DFT results

r2SCAN+U run on NiAs2O6(0001) (space group P-31m), a half layer of Ni termination above 3 O finished: outer atoms move out from slab middle (Ni) = -0.58 Å
DFT-r2SCAN run on YRhPtSi2(100) (space group P4/nmm), YRhPtSi2 termination above YRhPtSi2 finished: outer atoms move out from slab middle (Y) = -0.14 Å, outer atoms move out from slab middle (Rh) = -0.22 Å, outer atoms move out from slab middle (Pt) = 0.07 Å
r2SCAN+rVV10 run on BaPb2(CO3)2F2(01-12) (space group R-3m), F termination above PbO and C finished: outer atoms move out from slab middle (F) = -0.53 Å
r2SCAN+rVV10 run on AlCl3 (space group C2/m), (001) surface, ending in 3 Cl over 2 Al finished: outer atoms move out from slab middle (Cl) = 0.01 Å